DFT results

- NbSeTe, 2D form, untwisted bilayer, Se facing a hollow of the other layer: SCAN (remark: doubtful) E$_{vac}$ − E$_{F}$ 5.07 eV
- ScGaS$_{3}$, 2D form, bilayer, parallel stacking, S over Ga: PBE+D3(BJ) (remark: doubtful: the k-mesh, or the interpolation on it, may be too coarse) E$_{vac}$ − E$_{F}$ 3.60 eV
- Ge$_{2}$SbScSe$_{5}$, 2D form, bilayer, 180° twist, Se above subsurface Se: rev-vdW-DF2 (remark: doubtful) E$_{vac}$ − E$_{F}$ 4.24 eV
- CoTe2, sheet: LDA E$_{vac}$ − E$_{F}$ 5.09 eV
- TiSSe, 2D form, bilayer, parallel stacking, Se over S: r2SCAN E$_{vac}$ − E$_{F}$ 5.61 eV
- tantalum disulfide, 2D form, double layer, interlayer rotation 180°, S–S eclipsed across the interface: rev-vdW-DF2 E$_{vac}$ − E$_{F}$ 5.29 eV
- C, sheet, two layers, parallel, C over a hollow: r²SCAN+rVV10 (remark: doubtful) E$_{vac}$ − E$_{F}$ 4.32 eV
- HfSeTe, 2D form, double layer, interlayer rotation 180°, Te–Te eclipsed across the interface: PBE (remark: doubtful) E$_{vac}$ − E$_{F}$ 4.81 eV
- cobalt chloride, 2D form, 2L, θ = 0°, Cl aligned over a deeper Cl atom: LDA E$_{vac}$ − E$_{F}$ 6.23 eV
- VAsBr, 2D form: LDA (remark: doubtful) E$_{vac}$ − E$_{F}$ 4.37 eV
- PtNiSe$_{2}$, 2D form, bilayer, parallel stacking, Se over Ni: LDA (remark: doubtful) E$_{vac}$ − E$_{F}$ 5.28 eV
- niobium disulfide, 2D form, bilayer, 180° twist, S on top of Nb: PBE E$_{vac}$ − E$_{F}$ 6.21 eV
- B$_{2}$S$_{2}$Te, 2D form, double layer, interlayer rotation 180°, S–S eclipsed across the interface: r2SCAN E$_{vac}$ − E$_{F}$ 3.73 eV
- PbGeSe$_{2}$Te, 2D form, bilayer, parallel stacking, Se over Pb: LDA (remark: doubtful) E$_{vac}$ − E$_{F}$ 5.95 eV
- vanadium disulfide, 2D form, 2L, θ = 180°, S-over-hollow registry: PBEsol E$_{vac}$ − E$_{F}$ 6.01 eV
- GeSb$_{2}$S$_{4}$, 2D form, parallel bilayer, S-on-S stacking: rev-vdW-DF2 (remark: doubtful) E$_{vac}$ − E$_{F}$ 4.94 eV
- MoSTe, 2D form, bilayer, 180° twist, Te on top of S: r²SCAN+rVV10 (remark: doubtful) E$_{vac}$ − E$_{F}$ 6.04 eV
- GeSb$_{2}$Se$_{4}$, 2D form, bilayer, parallel stacking, Se over Sb: LDA (remark: doubtful) E$_{vac}$ − E$_{F}$ 4.61 eV
- CuAl$_{2}$S$_{4}$, 2D form, parallel bilayer, S-on-S stacking: PBEsol+D3(BJ) (remark: doubtful) E$_{vac}$ − E$_{F}$ 6.62 eV
- TlGaSeTe, sheet, two layers, parallel, Te over a hollow: LDA (remark: doubtful) E$_{vac}$ − E$_{F}$ 4.66 eV
- iron(II) iodide, 2D form, bilayer, parallel stacking, I over Fe: rev-vdW-DF2 E$_{vac}$ − E$_{F}$ 5.15 eV
- NbSSe, 2D form, 2L, θ = 180°, Se-over-hollow registry: LDA (remark: doubtful) E$_{vac}$ − E$_{F}$ 6.08 eV
- SbGaSe$_{2}$Te, 2D form, double layer, interlayer rotation 180°, Se–Se eclipsed across the interface: PBEsol+D3 (remark: doubtful) E$_{vac}$ − E$_{F}$ 4.10 eV
- ScSbSeTe$_{2}$, 2D form, bilayer, 180° twist, Te on top of Se: LDA (remark: doubtful) E$_{vac}$ − E$_{F}$ 5.84 eV